DFT results

r2SCAN predicts that ZnMgPo<sub>2</sub> (I-42d) has a volume of 34.2 Å³/atom. r2SCAN+U predicts that MnV2O7 (R-3) has an energy of formation of -2.15 eV/atom. r2SCAN gives MgTb<sub>3</sub>CaSi<sub>3</sub> (P-31m) (remark: 4f moments left out) a largest atomic moment of 0.07 μB, a magnetisation of 0.05 T, a size of the spin polarisation at Fermi level of 18 % and a lead of parallel spins over the best other order of 20 meV per magnetic atom. r2SCAN+U gives Fe<sub>4</sub>MnF<sub>15</sub> (C2/c) a net moment of 0.20 μB/atom. r2SCAN+U gives Ti<sub>2</sub>NaO<sub>4</sub> (Pmmn) (remark: the magnetic order is undecided) a net moment of 0.00 μB/atom. HSE06 gives Li2ZnO2 (Fdd2) a volume of 9.8 Å³/atom. derived from the RPA on formation and cohesion (on PBEsol's orbitals) predicts that fergusonite NbLaO<sub>4</sub> has a formation energy per O atom by the RPA of -4.90 eV. r2SCAN0 gives CrVO4-type InPO<sub>4</sub> a net moment of 0.00 μB/atom. r2SCAN+U gives MnSn(BO3)2 (R-3) a density of 4.77 g/cm³ and an energy above competing phases of -22 meV/atom. In experiments on it, the density is 4.73 g/cm³ (tusionite). r2SCAN+rVV10 gives HfCs<sub>2</sub>O<sub>3</sub> (Cmcm) a volume of 25.1 Å³/atom. r2SCAN+U predicts that MnO<sub>5</sub>S (P4/n) has an energy of formation of -1.45 eV/atom. r2SCAN predicts that Ce2FeRu3 (R-3m) has a volume of 17.5 Å³/atom.